DFT results

Formula; Space group; Functional; Density of states within about 0.4 eV of the Fermi level [states/eV per atom]
Zr3TaWC5; R3m; r2SCAN+SOC; 0.256